Crystal  Symmetry  Case  Method  Remark  Result
CsPdO6I  P312, No. 149  -  PBEsol  -  average electron effective mass 1.77 m_e
Hf3Ta2Ge3  P6_3/mcm, No. 193  -  SOGGA  -  DOS within ~0.4 eV of EF 0.555 states/eV per atom
LaRu2GeSi(100) surface  I4mm, No. 107  t_film = 4.2 Å  r2SCAN  -  calculated bandgap energy 0.00 eV
Ga7P4As3  Cm, No. 8  germanium-on-arsenic substitution (Ge_As) (site 2 of 3), sublattice concentration 1/9  MS-PBEl  doubtful: it includes the strain energy of another functional's geometry  substitution energy 1.36 eV
Cu2Si  P-62m  -  LDA  doubtful: it includes the strain energy of another functional's geometry  heat of formation 0.01 eV/atom
Cs5KBi2  P-6m2, No. 187  barium-on-potassium substitution (Ba_K), sublattice concentration 1/4  MACE-MPA-0 (machine-learned potential)  -  substitution energy -0.39 eV
BaY2Ag3  P4/mmm, No. 123  -  OFR2  doubtful: it includes the strain energy of another functional's geometry  heat of formation -0.26 eV/atom
Nb4MnFe3  Im-3m, No. 229  -  mBEEF  -  DOS within ~0.4 eV of EF 0.739 states/eV per atom; spin polarization around the Fermi energy 38.10 %; largest atomic spin magnetic moment 1.767 μB
Fe7Ir  I4/mmm, No. 139  neutral vacant iron site (Va_Fe) (site 3 of 3), supercell of 32 atoms  r²SCAN+rVV10  -  DOS within ~0.4 eV of EF 0.648 states/eV per atom; spin polarization around the Fermi energy -47.08 %; total magnetic moment per cell 77.97 μB; largest atomic spin magnetic moment 3.032 μB
MnCo2Se6  C2/m  -  HISS  doubtful: the cells may be in different spin or electronic states, so their differences needn't come from the stated change  spin polarization around the Fermi energy 14.14 %
YBiO2F2  P-4m2, No. 115  neutral oxygen interstitial (O_i), 24 atoms per supercell, pure elements as reference  r2SCAN  -  defect formation energy 1.19 eV
Ga3InAs3Sb  Cm  -  r2SCAN  -  average volume per atom 25.7 Å^3/atom
CaNbBi2O8  Cmmm  (010) surface, 10.7 Å film  r²SCAN+D3(BJ)  -  specific surface energy 0.79 J m-2
Mn6Ga5Al(010) surface  Cmmm, No. 65  t_film = 5.7 Å  r2SCAN  -  mean nearest-neighbor separation 2.664 Å; height difference between the highest and lowest nuclei in the film 4.120 Å; min. internuclear distance 2.652 Å
Y3PtGa3Sn2(10-10) surface  P-62m, No. 189  t_film = 18.8 Å  SG4  -  calculated bandgap energy 0.00 eV
Ti3Cu4Al  Pmm2, No. 25  iron-on-copper substitution (Fe_Cu) (site 3 of 3), sublattice concentration 1/16  MACE-MPA-0 (machine-learned potential)  -  substitution energy 0.10 eV